r²SCAN run on NbAgGa₂ (space group P4/mmm, #123) finished: lattice constant a = 4.136 Å, lattice constant c = 3.780 Å, density = 8.738 g/cm³, mean distance to the nearest neighbour = 2.801 Å
HSE run on tungsten trioxide (WO₃) (space group Pbcm, #57), +1.5% [100] uniaxial strain finished: lattice constant a = 3.960 Å, lattice constant b = 7.614 Å, lattice constant c = 7.413 Å, density = 6.891 g/cm³, mean distance to the nearest neighbour = 1.783 Å, shortest distance from O to its first shell of neighbours = 1.737 Å; vs measured: unstrained WO3 (P21/c): density = 7.16 g/cm³ (crystalline, approximate)
HSE run on AgMg₂GaO₄ (space group I4̄2m, #121) finished: lattice constant a = 4.829 Å, lattice constant c = 8.692 Å, density = 4.754 g/cm³, mean distance to the nearest neighbour = 1.945 Å
r²SCAN run on ScZn₂SbO₆ (space group R3, #146), +1.2% [0001] uniaxial strain finished: lattice constant a = 5.214 Å, lattice constant c = 14.21 Å, density = 5.859 g/cm³, mean distance to the nearest neighbour = 1.992 Å, shortest distance from Sc to its first shell of neighbours = 2.068 Å, longest distance from Sc to its first shell of neighbours = 2.165 Å